DFT results

r2SCAN predicts that the T2 (I3) stacking fault on (0001) in BeO [P63mc, hexagonal] has an expansion normal to the fault plane of 0.01 angstrom and an electron potential-energy step across the fault, towards the cation face of -0.264 eV.

rev-vdW-DF2 gives CH3N(C)CH2 on Ni-terminated δ-Ni2Si(100), indexed with b < a < c a smallest bond length between C of the adsorbate and Ni of the surface of 1.85 angstrom, a smallest bond length between C of the adsorbate and Si of the surface of 2.35 angstrom, a length of the longest C-N bond within the adsorbed species of 1.46 angstrom and a length of the longest C-H bond within the adsorbed species of 1.11 angstrom.

HSE06 gives Pca2₁ ZrO2 with Mg on 3.12% and Mo on 3.12% of the cation sites (cell and ions relaxed to zero stress, single Zr30MgMoO64 SQS cell) an average clamped static dielectric constant of 26.6, an εaa(0) at fixed strain, a being the long axis of 21.5, an ε22(0), electronic plus ionic, at fixed strain of 28.3 and a static dielectric constant along the polar c axis at fixed strain of 30.0.

r2SCAN + spin-orbit coupling + Boltzmann transport gives B2 MgAg (remark: the same calculation in r2SCAN missed its lab check) a resistivity due to electron-phonon scattering at 295 K of 3.73 μΩ cm, a resistivity due to electron-phonon scattering at 373 K of 4.78 μΩ cm and a resistivity due to electron-phonon scattering at 673 K of 8.77 μΩ cm.

r2SCAN predicts that Zn-substituted wurtzite Al0.75Sc0.25N, 12.5% on cation sites, with 4.17% of N sites vacant to compensate (cell and ions relaxed to zero stress, single Al30Sc12Zn6N46 SQS cell) has a √(C33^D/ρ) of 8.30 km s⁻¹.

r2SCAN+rVV10//rev-vdW-DF2 predicts that Al(N(CH3)2) adsorbed on Al/Ni-terminated NiAl(110) precovered with 7.5 Cl per nm² (in-plane cell area 0.94 nm²) (remark: the same calculation in rev-vdW-DF2 missed its lab check on clean surfaces) has a formation energy ΔEf with respect to solid aluminum and gaseous CH4, NH3 and H2 of 0.33 eV and a shift in adsorption energy vs. the clean surface (positive if weaker) of -0.41 eV.

r2SCAN+rVV10//rev-vdW-DF2 predicts that C/t-MoSi2(112) adlayer system with atomic C on the Si termination (in-plane cell area 1.24 nm²) (remark: not checked against measurements) has an average formation energy per adsorbate with respect to CH4 and H2 gases, 0.8 adsorbates/nm² of 2.50 eV.

PBE0-D3(BJ)//ωB97X-D3(BJ) predicts that Br-atom loss on electron ionization of gaseous MoOClBr (products: MoOCl⁺ + Br + 2 e⁻) (remark: not checked against measurements) has a 0 K thermochemical limit for the reaction of 12.12 eV.

B3LYP-D4/C-PCM predicts that TS1 for Si–O cleavage by HCl in the SiO2 cluster model SiF3-OSi(OH)3 in aqueous solution (3 further explicit waters, etchant at 1 mol/L, its parts already together, associative path; at this point: Si-Cl forms and Si-O forms) has an interatomic distance r(Si-O) for the bond to the departing group of 1.641 angstrom and an unsigned wavenumber of the imaginary mode of 68 cm^-1.

transition-state theory on r2SCAN-D4//PBE0-D3(BJ) gives the gas-phase reaction GeMe3(NEt2) → GeHMe3 + EtN=CHMe (remark: not checked against measurements) a log10 of the high-pressure-limit rate constant in s⁻¹ at 200 °C of -19.2, a log10 of the high-pressure-limit rate constant in s⁻¹ at 300 °C of -13.5 and a log10 of the high-pressure-limit rate constant in s⁻¹ at 400 °C of -9.5.

r2SCAN with semicore states gives a Ga atom (bonded to 6 O at 1.89 to 2.07 Å) in a-In-Ga-O (cation ratio In:Ga = 1:2) (non-defective cell, melt-quench realization 2) (remark: such values missed their lab check; a learned potential made the glass) a ⁷¹Ga NMR quadrupolar coupling parameter C_Q of -17.3 MHz.

scalar-relativistic r2SCAN gives a free pair of neutral cadmium and tin atoms (lowest electronic state found, positive when Sn carries the partial positive charge) a μ(R = 2.4 Å) of -1.86 D and a μ(R = 2.6 Å) of -2.01 D.

rev-vdW-DF2 gives BN adsorbed on Ru(10-15) (remark: this method missed its lab check) a ΔE_form with BH3, NH3 and H2 gases as the energy reference of -2.31 eV.

r2SCAN+rVV10//rev-vdW-DF2 gives Cp adsorbed on Rh(111) precovered with 9.9 O per nm² (1.01 nm² cell) (remark: the same calculation in rev-vdW-DF2 missed its lab check on clean surfaces; the search may have missed a lower arrangement of the layer; the slab's lower magnetic state isn't used) a formation energy (reference species: CH4(g), H2(g)) of 5.23 eV and a shift in adsorption energy vs. the clean surface (positive if weaker) of 1.21 eV.

r2SCAN + dilute-defect thermodynamics predicts that Ni5Al3 [Cmmm, orthorhombic] (Al-rich by 0.2 at.%, lattice parameter a smaller than b) (remark: this method missed its lab check on diffusion in compounds) has an apparent activation energy of b-axis diffusion at 300 °C, Al vacancy mechanism, formation plus migration of 3.95 eV, an apparent activation energy of b-axis diffusion at 300 °C, Ni vacancy mechanism, formation plus migration of 2.34 eV and an effective activation energy for diffusion via Ni interstitials along the b axis at 300 °C (formation + migration) of 4.42 eV.

DD-PBE0 on r2SCAN geometries gives Ru_i in amorphous Al3O3N (charge q = -1, EF − E_VBM = Eg/2, mean of the per-cell minimum-energy sites) (remark: not checked against measurements; a learned potential made the glass) a solution energy referenced to the isolated Ru atom of 0.26 eV.